Computed values

At the DFT (r2SCAN) level, a randomly mixed alloy of Zr5ZnSn0.667Sb2.333 (P6_3/mcm, No. 193) shows a heat of formation of -0.78 eV atom⁻¹.
According to hybrid DFT (HSE06), a (100)-oriented cubic Ba2CePtO6 surface (Fm-3m, No. 225) (outermost layer O, subsurface 2 Ba, from the bulk band edges) has an EA of 0.92 eV.